With BLYP, we obtain for V2RuPt in Cmmm (remark: doubtful: it includes the strain energy of another functional's geometry) a ΔE$_{f}$ of -0.4 eV/atom.
With PET-OMat-S (machine-learned potential), we obtain for NbSb in P2$_{1}$3, #198 a modulus of rigidity (Hill average) of 56.12 GPa, a polycrystalline Young's modulus (Hill) of 147.4 GPa, a second-order elastic constant C$_{11}$ of 194.0 GPa, a second-order elastic constant C$_{12}$ of 100.3 GPa, a second-order elastic constant C$_{44}$ of 63.33 GPa and a polycrystalline Poisson's ratio ν (Hill average) of 0.313.